DFT results

According to DFT-r2SCAN, the H–Mg complex (H_i–Mg_Hf) in HfO2 (hafnium dioxide) (space group Pca21, orthorhombic) (charge -1, C1 symmetry, atom: the defect's H, with 1 O and 1 Hf as neighbours) has an O–H–Hf bond angle of 68 degrees, a d(H···O) to the closest acceptor that O–H points towards of 2.08 Å, an O···O distance to the nearest acceptor that the O–H bond points toward of 2.64 Å and a θ(O-H...O) to the closest acceptor in front of the O-H bond of 115 degrees.